{"compound": "rutile GeO2 (P42/mnm) with Sn on 4.17% of the Ge sites (1.5×10²¹ cm⁻³)", "system": "periodic array of neutral dopants, at the undoped r2SCAN lattice, no spin-orbit coupling", "method": "TASK on r²SCAN geometries", "remark": "not checked against measurements", "ratio of doped to pristine conduction band velocity where EF would lie with one electron per dopant, corrected for the array's zone folding": 0.99, "unfolded CB spectral weight at EF assuming 1 e⁻ per dopant [%]": 99, "tin admixture in the conduction band at the level reached if each dopant gave one electron [%]": 1.4, "projected weight of the undoped conduction band on the atom to be replaced, at the level one electron per dopant would reach [%]": 2.4}
{"compound": "α-cristobalite SiO₂(101) surface with a single-silanol density of 4.9 nm⁻²", "system": "reaction O-Mn(iPr-amd)* + NH3 → O-Mn(NH2)* + HiPr-amd (co-reactant's ligand exchange; following O-H* + Mn(iPr-amd)2 → O-Mn(iPr-amd)* + HiPr-amd; the grafted Mn is bonded to one O and one OH of the surface; iPr-amd = N,N'-diisopropylacetamidinato), slab model with a 1.63 nm² lateral cell", "method": "ωB97M-V//r²SCAN+rVV10", "remark": "r2SCAN+rVV10 missed its lab check on barriers; a barrierless path may exist", "Ea (relative to the adsorbed state) [eV]": 1.01, "ΔETS with reactants at infinite separation as reference [eV]": 0.14, "Ea,rev (from adsorbed products) [eV]": 0.11}
{"compound": "amorphous multicomponent oxide with In, Ga and Zn cations in a mole ratio of 3:2:1", "system": "Ga atom (neighbours O at 1.81, 1.81, 1.86 and 1.94 Å; nearest metal Zn at 3.11 Å; 3.5 Å from the defect) at an O vacancy (charge +2; the missing O was bonded to 1 In and 2 Ga; nearest metals In at 1.9 Å, Ga at 2.2 Å, Ga at 2.7 Å, Ga at 3.4 Å and Ga at 3.5 Å)", "method": "r2SCAN meta-GGA", "remark": "such values missed their lab check; a learned potential made the glass; includes a lasting rearrangement of the glass", "⁷¹Ga C_Q [MHz]": -23.9, "asymmetry parameter η of the electric field gradient tensor": 0.68}
{"compound": "bare (010) face of beta-Ga₂O₃", "system": "surface O atom (bonded to 2 Ga, and to Al of the adsorbate; 0.4 Å above the adsorbate-free surface's top heavy atom) beside reacted AlMe2Cl (split into CH3AlCl (on Ga and O) and CH3 (on Ga)), adsorbate coverage of 0.73 per nm²", "method": "r²SCAN on r²SCAN+rVV10 geometries", "remark": "the surface is metastable, as it has a lower form; other products may be lower", "Bader charge on O in the ground state [e]": -1.40, "O Bader charge (core-hole state, incl. hole charge) [e]": -0.85}
{"compound": "amorphous multicomponent oxide with In, Ga and Zn cations in a mole ratio of 3:1:1", "system": "O atom (bonded to 3 In at 2.06 to 2.08 Å), no defects, quench #5", "method": "HSE06 on r²SCAN geometries", "remark": "such values missed their lab check; a learned potential made the glass", "C_Q(¹⁷O) [MHz]": 3.43}
{"compound": "gas-phase ligand-exchange reaction TaH₃Cl₂ + BH₃ → TaH₄Cl + BH₂Cl", "method": "PBE0-D3(BJ)//ωB97X-D3(BJ)", "remark": "not checked against measurements", "enthalpy of reaction at 298 K [kJ/mol]": 107.6}
{"compound": "Ti₅Si₃", "space_group": "P6₃/mcm", "system": "vacancy-assisted potassium migration, at a Ti lattice site with a paired Ti vacancy, rich limits bounded by the pure elements or by spontaneously forming vacancies, no competing compounds included", "method": "r2SCAN meta-GGA", "remark": "this method missed its lab check; diffusion in real samples may be far faster", "activation energy of diffusion with equilibrium vacancies, Ti-rich [eV]": 5.31, "activation energy of diffusion with equilibrium vacancies, Si-rich [eV]": 4.00}
{"compound": "amorphous In-Zn mixed oxide with a molar In-to-Zn ratio of 1:2", "system": "In atom (bonded to 5 O; 3.10 Å from the defect) at an O vacancy with one H 2.4 Å away (charge -1; as H on metal; the missing O was bonded to 2 In and 2 Zn; the metals nearest to the vacant site are In at 1.8 Å, Zn at 2.2 Å, In at 2.4 Å, Zn at 2.4 Å and Zn at 3.5 Å)", "method": "HSE06 on r²SCAN geometries", "remark": "such values missed their lab check, which had only other elements; a learned potential made the glass; it may ionize in a larger cell; metals trap two of the electrons, and in HSE06 such forms are almost never as stable as charge +1", "C_Q(¹¹⁵In) [MHz]": -157}
{"compound": "amorphous In-Ga-Zn oxide (In:Ga:Zn = 2:3:1)", "system": "O atom (neighbours Ga at 1.90 Å (which has 3 O), In at 2.15 Å (6 O), In at 2.20 Å (5 O); 3.25 Å from the defect) at an O vacancy (charge 0; the missing O was bonded to 2 Ga and 1 Zn; nearest metals Ga at 1.6 Å, Ga at 1.7 Å, Zn at 2.7 Å, Ga at 3.4 Å and Zn at 3.5 Å), 1 eV broadening, energy scale calibrated to ZnO's measured peak", "method": "r²SCAN with a full core hole", "remark": "such values missed their lab check; a learned potential made the glass", "leading-edge position of the O K-edge XAS at σ_abs = 0.25 Mb [eV]": 531.41, "O K-edge XAS centroid (528–548 eV) [eV]": 538.21, "O K-edge XANES peak energy (peak 1 of 3) [eV]": 533.4, "position of the 2nd of 3 oxygen K-edge absorption peaks [eV]": 536.2, "O K-edge XANES peak position (peak 3 of 3) [eV]": 542.6}
{"compound": "aqueous cleavage of the Zn-O bond of Zn(OH)(H2O)2-OSn(OH)3 (a cluster model of an oxide of In, Ga, Zn or Sn, such as IGZO or ITO) by HF with H3O⁺", "system": "pathway with the new ligand coordinating to the metal first, 3 additional explicit waters, preformed etchant complex at 1 mol/L", "method": "LC-ωPBE-D3(BJ)/SMD//B3LYP-D4", "remark": "this method missed its lab check; the metal has fewer neighbors than in many solids, so may react far more easily than its film; the metal may hold too few waters; ωB97M-V's barriers on metals are below measured ones; forms with a further bridge, which can be much lower, were left out", "Gibbs free energy barrier at 25 °C (largest rise from the reactants or any preceding minimum) [kJ/mol]": 38.2, "per-bond log10 TST rate (rate in s⁻¹) for 1 M preassociated etchant at T = 25 °C": 6.1}
{"compound": "wurtzite AlN", "space_group": "P63mc", "system": "Ca on Al's site next to O on N's site, in its lowest form at each charge", "method": "HSE06 hybrid DFT", "remark": "not checked against measurements", "algebraically smallest eigenvalue of Pij, the elastic dipole tensor, in the 0 charge state (positive if the crystal expands) [eV]": 9.6, "intermediate eigenvalue of the elastic dipole tensor in charge state 0 (positive for lattice expansion) [eV]": 14.0, "P1 in the 0 charge state (elastic dipole principal values ordered P1 ≥ P2 ≥ P3, positive for dilatation of the crystal) [eV]": 18.0}
{"compound": "gas-phase reaction Ti(NiPr2)(OMe)3 → Ti(OMe)3 + NiPr2", "method": "a collision-limit estimate on CCSD(T)//PBE0-D3(BJ)", "remark": "not checked against measurements", "common logarithm of an upper bound on the high-pressure-limit rate constant in s⁻¹ at 200 °C": -13.1, "common logarithm of an upper bound on the high-pressure-limit rate constant in s⁻¹ at 300 °C": -7.2, "common logarithm of an upper bound on the high-pressure-limit rate constant in s⁻¹ at 400 °C": -3.0}